Computed values

Within PBE, a VPtNi(010) slab (Imm2) (7.3 Å thick) is found to have a work function of 4.55 eV.
Within SCAN, the neutral Ag vacancy in Ag2CdO4 (I4_1/amd) (28-atom supercell) is found to have a largest spin moment on one atom of 0.585 μB.
Sb at the Te position (site 3 of 7) in Mo4SeTe7 (P3m1) (1/21 substitution) was studied in LDA (remark: doubtful: it includes the strain energy of another functional's geometry), where its substitution energy equals 1.02 eV.
Fe at the Al position in PtCuAl4 (I422) (1/16 substitution) was studied in PBE, where its substitution energy equals 1.03 eV.